- HfSSe (space group No. 156), isolated sheet, 2 ML: DFT (PBE) CBM depth below vacuum 5.13 eV
- NiAs-type scandium monotelluride, S substituting for Te, 25% S doping, +1% biaxial strain in the (0001) plane: DFT (PBEsol) electronic DOS in a window of about ±0.4 eV centered on the Fermi energy 0.721 states/eV per atom